Calculated properties

Crystal  Symmetry  Case  Method  Remark  Result
Rb3ReO4  Imm2  on the lattice of Cs3ReO4  DFT (r2SCAN)  -  hole mass (harmonic mean over directions) 3.521 m_e
Au2CuSb  P4/mmm  -  DFT (r2SCAN)  -  lattice constant a 3.198 Å; lattice constant c 7.172 Å; density 13.12 g/cm³; mean distance to the nearest neighbour 2.791 Å
LiCrTe2  P-3m1  uud spin arrangement  mTASK  -  magnetic moment 0.25 μB/atom
Mo3Se3S2Te  Cm  -  GFN1-xTB (tight binding)  doubtful: it relaxed to a cell whose proportions differ from the given one's by over 8%  electron effective mass 0.99 m_e